We ran r2SCAN on bulk ZnO (P63mc) in which hafnium occupies 6.25% of the zinc positions (impurity density 2.6×10²¹ cm⁻³) (ordered neutral dopants, r2SCAN lattice parameters of the pristine host, site symmetry 3m, spin-orbit coupling neglected) (remark: the same calculation in HSE06 missed its lab check; another form is close in energy, and other methods may prefer it) and found that its m*_opt (electrons) is 0.774 m_e and its unscreened plasma frequency is 3.07 eV. We ran r2SCAN on InSb (F-43m) with Se replacing 3.12% of the Sb atoms (4.5×10²⁰ cm⁻³) (ordered doping with neutral centers, lattice parameters constrained to undoped r2SCAN+rVV10 values, excluding spin-orbit coupling) (remark: the same calculation in HSE06 missed its lab check; the sampled k-points may miss some valleys) and found that its m*_opt (electrons) is 0.175 m_e and its unscreened plasma frequency is 1.88 eV.